Simulation summary

BeMgSn2P4 in I-42m by TASK -> mean electron effective mass 0.18 m_e
orthorhombic KRb3Br3ClF4 in Amm2, No. 38 by PBEsol -> mean electron effective mass 1.10 m_e
monoclinic Li2ThSnSe4 in P2/m, No. 10 by rVV10 -> mean electron effective mass 0.78 m_e
cubic Na3SeO4F in P-43m, No. 215 by PBEsol -> mean electron effective mass 0.57 m_e